DFT results

MoC (space group P63/mmc), on the lattice of MoN
functional: BEEF-vdW
density of states within about 0.4 eV of the Fermi energy: 0.362 states/eV per atom

monoclinic Co2PtCu8 (space group C2/m)
functional: PBEsol+SOC
density of states within about 0.4 eV of the Fermi energy: 0.720 states/eV per atom
largest on-site spin moment: 1.595 μB
largest single-atom μ_orb (magnitude): 0.138 μB

monoclinic Li3MgPd4Zn4 (space group Cm)
functional: GGA-PBEsol
density of states within about 0.4 eV of the Fermi energy: 0.261 states/eV per atom

rhombohedral Pd4Ni (space group R-3m), AFM, alternating (11-20) planes
functional: r²SCAN
density of states within about 0.4 eV of the Fermi energy: 1.180 states/eV per atom
largest on-site spin moment: 1.108 μB
total energy minus that of the run with ferromagnetic starting moments: 111.4 meV per Ni atom